Calculations on one impact of a neutral 25 eV Ar atom on initially clean buckled-dimer Si(100)-p(2×2) with 10.2 Cl atoms added per nm² (incident along the normal, aimed at a point 0.1 Å from the highest atom, which is Cl, on a line that passes 0.10 Å from Cl 1.0 Å above the top and 1.68 Å from Si at the top, slab at 0 K) with r²SCAN (remark: not checked against measurements; a longer run might end differently; one trajectory, not a mean) yield a ΔE from the pre-impact slab and free projectile to the relaxed slab and everything that left it, at rest of 3.78 eV.